DFT results

crystal  space group  case  method  remark  electron affinity [eV]
(110)-oriented beta-Sr₂GeN₂ surface  -  7.3 Å film  PBEsol  -  2.07
(001)-oriented Ag1 B1 O2 surface  C2/c  3.8 Å film  r²SCAN  -  3.38
(100)-oriented Br6 Li2 Mn1 Tl1 surface  P-1  15.6 Å film  r²SCAN  doubtful: the cells may differ in a second way, such as a distortion that only some of them made, so their differences needn't come from the stated change  6.39
(100)-oriented Pb3 S2 Se1 surface  Immm  4.2 Å film  r²SCAN  -  3.00
(11-20)-oriented Cl1 Cs1 F6 surface  R-3m  8.6 Å film  PBEsol+D3  -  4.72
plattnerite (PbO₂)  -  (001)-oriented surface, 3.4 Å film  r²SCAN  -  6.70
(100)-oriented Ca2 Pb1 surface  Pnma  14.7 Å film  HSEsol  -  2.34
(100)-oriented Pb7 Se6 Te1 surface  C2/m  13.6 Å film  HISS  -  3.46
(100)-oriented Mg1 Te1 surface  P4₂/mnm  3.9 Å film  HSE06  -  2.67
(110)-oriented K2 P1 Rb1 surface  Fm-3m  16.8 Å film  MS1  -  1.75
(110)-oriented In1 La1 O1 Se2 surface  Aem2  10.6 Å film  r²SCAN  -  3.69
Sc4GeO8  C2/m  (100) surface, 15.1 Å film  r²SCAN  -  4.76